Computed values

* Cl₆Li₂Re [R-3]: r²SCAN+rVV10 shifted to the HSE06 gap long-wavelength refractive index 1.92, high-frequency dielectric constant 3.71, index of refraction n for 589 nm light 1.98, birefringence Δn at long wavelengths 0.032, optical birefringence at 589 nm 0.039, Abbe number (νd) 19
* PtRu₂ [P-3m1]: r2SCAN volume-specific absorption cross-section σ_abs/V of a small sphere in H₂O (400–700 nm) 6.3 μm²/μm³, volume-specific absorption cross-section σ_abs/V of a small sphere in H₂O (700–1350 nm) 1.6 μm²/μm³
* AlBaGe₂Zn [I-4m2]: r2SCAN plasma energy ħω_p 3.94 eV, r.m.s. Fermi speed 6.51 ×10⁵ m/s, resistivity–mean free path product (ρλ) 21.7 ×10⁻¹⁶ Ω m², min. plasma freq. 3.74 eV, Drude plasma energy (maximum over directions) 4.30 eV, ρ0λ along the best axis 19.2 ×10⁻¹⁶ Ω m²
* GaNb₅Ru₆ [C2/m]: r2SCAN volume-specific absorption cross-section σ_abs/V of a small sphere in H₂O (400–700 nm) 7.6 μm²/μm³, volume-specific absorption cross-section σ_abs/V of a small sphere in H₂O (700–1350 nm) 3.3 μm²/μm³
* RhPt2Ga8 [C2/m]: r2SCAN calculated band gap including spin-orbit coupling 0.00 eV
* Ba2Pd5Sb4 [Fmmm]: r²SCAN+rVV10 volume 24.4 Å³/atom
* CaCu3Ga2Ru2O12 [C2/m]: r2SCAN mean local plus induced spin moment per Ru atom 2.43 μB
* Ba₃In₂Pd₄ [C2/m]: r2SCAN reflectance (λ = 450 nm) 46 %, reflectance (λ = 550 nm) 46 %, reflectance (λ = 633 nm) 50 %, reflectance (λ = 650 nm) 51 %
* MgPS₂Se [C2/m]: r²SCAN+rVV10 shifted to the HSE06 gap long-wavelength refractive index 2.35, high-frequency dielectric constant 5.50, index of refraction n for 589 nm light 2.45, birefringence Δn at long wavelengths 0.295, optical birefringence at 589 nm 0.344, Abbe number (νd) 18
* CsF₆IrNi [Imma]: r²SCAN+U zz component of the Cs electric-field-gradient tensor in its principal axis system 0.92 ×10²¹ V/m², ηQ(Cs) 0.61, absolute value of the nuclear quadrupole coupling constant of cesium 0.076 MHz, highest-frequency Cs NQR line 0.016 MHz, zz component of the Ni electric-field-gradient tensor in its principal axis system -3.67 ×10²¹ V/m², ηQ(Ni) 0.07
* Br₅Cs₂Sb [I4mm]: r²SCAN+rVV10 electron effective mass in the ab plane 1.1 mₑ, conduction-band effective mass along c 0.94 mₑ
* AmO₄Rb₃ [P2/c]: r2SCAN magnitude of the Am spin magnetic moment with spin-orbit coupling 3.73 μB, magnitude of the O spin magnetic moment with spin-orbit coupling 0.13 μB, spin contribution to the total magnetic moment with SOC 3.85 μB per formula unit